DFT results

compound & space group & case & functional & remark & result \\
\hline
Ru4Ir & No. 8 & +3% uniaxial strain parallel to [010] & DFT-PBE & - & electronic density of states near the Fermi level (within about 0.2 eV) 0.801 states/eV per atom \\
HfMoN2 & No. 187 & [11-20]–[1-100] shear strain: +3% & DFT-PBEsol & - & electronic density of states near the Fermi level (within about 0.2 eV) 0.430 states/eV per atom; mean Fermi speed 4.862 10⁵ m/s; tangential stress 1.137 GPa \\
ScSbSeTe2 & - & 2D slab & DFT-r2SCAN & doubtful & IP 5.96 eV \\
ZrMoN2 & No. 164 & P-3m1 ordered phase, 8% dissimilar pairs & DFT-r2SCAN & - & volume 11.2 Å³ per atom \\